First-principles data

1. InVBr₄ (space group C2/m): HSE06 theoretical lowest direct bandgap 1.72 eV
2. GdY₂PdPt₂In₃ (space group Amm2): r2SCAN V_zz(Pd) 4.54 ×10²¹ V/m², η of the EFG at Pd 0.23, Pd quadrupolar coupling magnitude 72.4 MHz, highest Pd NQR frequency 21.5 MHz
3. C₁₀H₁₁NO₄S (space group P1̄): r²SCAN+rVV10 hole effective mass at 26 degrees from the crystallographic a direction 3.4 m_0, effective mass of holes at an angle of 7° to [111̄] 10 m_0
4. C₂₄H₃₀N₈O₆S₂ (space group P1̄): r²SCAN+rVV10 shifted to the HSE06 gap refractive index at 589 nm for light polarized at 18° to b 1.63, index of refraction at 35° to the a-axis for a wavelength of 589 nm 1.79, RI at 589 nm (34° from the c axis) 2.30
5. BaCaBiBr (space group R3̄m): HSE06 theoretical lowest direct bandgap 2.54 eV, theoretical band gap including spin-orbit coupling 1.98 eV, theoretical direct band gap with SOC 2.07 eV
6. KNa₂POS₃ (space group Cm): r2SCAN minimum phosphorus–oxygen bond distance d_min 1.53 Å, minimum phosphorus–sulfur bond distance d_min 2.05 Å, minimum sodium–oxygen bond distance d_min 2.32 Å, minimum potassium–oxygen bond distance d_min 2.95 Å
7. TlAcTeO6 (space group P-31c): r2SCAN average Bader volume of Tl 16.0 Å3, average Bader volume of Ac 23.1 Å3, average Bader volume of Te 8.5 Å3, average Bader volume of O 15.5 Å3
8. Mg₂FeNb₂O₈ (space group C2/c): r²SCAN+U ratio of bulk modulus to shear modulus 2.30, longitudinal elastic wave velocity (v_l) 6.89 km/s, shear-wave speed c_s 3.62 km/s, mean sound velocity v_m 4.04 km/s, Θ_D 538 K, κ_ph,min 1.6 W m⁻¹ K⁻¹
9. NiPd₃Pt₁₂ (space group P4/mmm): r2SCAN total magnetic moment per atom 0.27 μ_B/atom
10. Rb₃VCl₇ (space group P4/mbm): r²SCAN+U+rVV10 volume per atom 28.6 Å³ per atom
11. LaCu₂F₈ (space group C2): r2SCAN formation energy -2.67 eV/atom
12. Pu₂SbTe (space group P4/mmm): r²SCAN+rVV10 total magnetic moment per atom 2.75 μ_B/atom